Computed values

With PET-MAD-S 1.6 (machine-learned potential), we obtain for Zn4SeTe3 [R3m] (remark: without LO-TO splitting) a highest Γ-point phonon frequency of 217 cm⁻¹.